DFT results

With PBEsol, we obtain for Ca substituting for Pt (site 3 of 3) in Pt3Al (P4/mbm) (1 in 24) (remark: doubtful: a label or description may not fit the structure that was computed) an energy of substitution of -0.04 eV.